Calculated properties

Crystal  Method  Remark  Result
P4/mmm MnIr(112)/F-43m GaP(110)  r2SCAN+rVV10 with HSE06 band edges  this method failed a lab check: a barrier's change between two metals on one substrate  n-SBH 1.38 eV; p-SBH 0.832 eV
film of NbB2 on BeTe(001)  r2SCAN with HSE06 band edges  this method failed a lab check: a barrier's change between two contacts on one III–V crystal; this method failed a lab check: a barrier's change between two nitrides or other such compounds on Si or Ge  n-SBH 1.82 eV; p-SBH 0.587 eV
Ru(0001)/Zr-terminated orthorhombic perovskite-type CaZrO3(010)  r2SCAN+rVV10 with HSE06 band edges  -  n-SBH 2.35 eV
Pm-3m FeNi3(100) on Cmcm InI(010)  r2SCAN+rVV10 with HSE06 band edges  this method failed a lab check: a barrier's change between two metals on one substrate  n-SBH 0.141 eV; p-SBH 1.28 eV